crystal & symmetry & case & theory & remark & result \\
\hline
cubic NiAlGe & No. 216 & - & r2SCAN & - & e-ph coupling constant 0.378; conduction-electron mean free path at room temperature 12.95 nm \\
HfTiMoPd & F-43m & on the lattice of HfTiMoCu & r2SCAN & - & e-ph coupling constant 0.116; conduction-electron mean free path at room temperature 17.80 nm \\
Zr4N3 & Cmmm & on the lattice of Ti4N3 & r2SCAN & - & e-ph coupling constant 0.540; conduction-electron mean free path at room temperature 6.767 nm \\
cubic ZrNi4Ag & No. 216 & - & PBEsol & - & e-ph coupling constant 0.139; conduction-electron mean free path at room temperature 9.674 nm \\
monoclinic HfW2TiSi4 & No. 6 & - & r2SCAN & doubtful & e-ph coupling constant 0.202; conduction-electron mean free path at room temperature 8.645 nm \\
orthorhombic TiMo2Sb & No. 40 & - & r2SCAN & - & e-ph coupling constant 0.517; conduction-electron mean free path at room temperature 4.039 nm \\
WV2N & C2/m & - & r2SCAN & - & e-ph coupling constant 0.708; conduction-electron mean free path at room temperature 3.409 nm \\
cubic Ir7Rh & No. 225 & - & r2SCAN & - & e-ph coupling constant 0.433; conduction-electron mean free path at room temperature 7.649 nm \\
orthorhombic ZrW2Si6 & No. 21 & - & r2SCAN & doubtful & e-ph coupling constant 0.273; conduction-electron mean free path at room temperature 9.153 nm \\
orthorhombic TaTiW6 & No. 65 & - & r2SCAN & - & e-ph coupling constant 0.233; conduction-electron mean free path at room temperature 16.68 nm \\
tetragonal Ru2PtAl3 & No. 123 & - & PBEsol & doubtful & e-ph coupling constant 0.234 \\
monoclinic Ru3Ni2Al5 & No. 10 & - & r2SCAN & - & e-ph coupling constant 0.099; conduction-electron mean free path at room temperature 32.46 nm \\
Sr2AgMg & Amm2 & - & r2SCAN & - & e-ph coupling constant 0.268; conduction-electron mean free path at room temperature 9.650 nm \\
Nb3Pd & Cmmm & - & r2SCAN & - & e-ph coupling constant 0.617; conduction-electron mean free path at room temperature 4.689 nm \\
monoclinic TiMo5 & No. 12 & - & r2SCAN & - & e-ph coupling constant 0.290; conduction-electron mean free path at room temperature 13.29 nm \\
MoAl5 & P-62m & - & PBEsol & doubtful: two programs disagree under PBEsol & e-ph coupling constant 0.490 \\